Computed values

Br6Fr2Re (space group Fm-3m) / r2SCAN+rVV10 / energy offset ΔE to the next same-spin valence band: 0.09 eV
Cl4MnNa2 (space group Cmmm) / r2SCAN+U+rVV10 / energy offset ΔE to the next same-spin valence band: 0.05 eV
Cl6MnNpTl (space group P-31c) / r2SCAN+U+rVV10 / energy offset ΔE to the next same-spin valence band: 0.00 eV / ΔE to VB top of opposite spin: 1.44 eV
AcCoIrO6 (space group P312) / r2SCAN+U / energy offset ΔE to the next same-spin valence band: 0.09 eV
CuO8S2Sr (space group P-1) / DFT (r2SCAN) / energy offset ΔE to the next same-spin valence band: 0.43 eV
Fr2CuF6 (space group I4/mmm) / DFT (r2SCAN) / energy offset ΔE to the next same-spin valence band: 0.74 eV / ΔE to VB top of opposite spin: 0.65 eV
CuFrTe3U (space group Cmcm) / r2SCAN+rVV10 / energy offset ΔE to the next same-spin valence band: 0.00 eV
Cl5Rb2SW (space group I4mm) / r2SCAN+U+rVV10 / energy offset ΔE to the next same-spin valence band: 0.26 eV
BaO18V13 (space group P1) / r2SCAN+U / energy offset ΔE to the next same-spin valence band: 0.01 eV
HoMn2O5 (space group Pbam) / r2SCAN+U / energy offset ΔE to the next same-spin valence band: 0.00 eV
AsCoMnO6 (space group C2/c) / r2SCAN+U / energy offset ΔE to the next same-spin valence band: 0.03 eV
BaCF2MnO3 (space group P6_3/m) / r2SCAN+U / energy offset ΔE to the next same-spin valence band: 0.00 eV
B2MnO6Sr (space group R-3) / r2SCAN+U / energy offset ΔE to the next same-spin valence band: 0.02 eV
CeMnO6Sr2 (space group P2_1/c) / r2SCAN+U / energy offset ΔE to the next same-spin valence band: 0.00 eV
SrCeScO4 (space group Cmc21) / r2SCAN+U / energy offset ΔE to the next same-spin valence band: 0.00 eV / ΔE to VB top of opposite spin: 2.07 eV
CsRuCl6 (space group R-3m) / r2SCAN+rVV10 / energy offset ΔE to the next same-spin valence band: 0.29 eV
Mn3O8V (space group Cmc2_1) / r2SCAN+U / energy offset ΔE to the next same-spin valence band: 0.00 eV
CuO10P2Ti2 (space group P2_1/c) / DFT (r2SCAN) / energy offset ΔE to the next same-spin valence band: 0.31 eV
SrCuIrO6 (space group C2) / DFT (r2SCAN) / energy offset ΔE to the next same-spin valence band: 0.05 eV
Ba2HfO6V (space group I4/mmm) / r2SCAN+U / energy offset ΔE to the next same-spin valence band: 1.08 eV
FeGeOTe (space group P2_12_12_1) / DFT (r2SCAN) / energy offset ΔE to the next same-spin valence band: 0.00 eV
Ce3Rb3Se8Th (space group R-3m) / r2SCAN+rVV10 / energy offset ΔE to the next same-spin valence band: 0.00 eV / ΔE to VB top of opposite spin: 0.02 eV
Pd2Cm2O7 (space group Fd-3m) / DFT (r2SCAN) / energy offset ΔE to the next same-spin valence band: 0.08 eV
Ag2Na2NpS4 (space group C2/m) / DFT (r2SCAN) / energy offset ΔE to the next same-spin valence band: 0.19 eV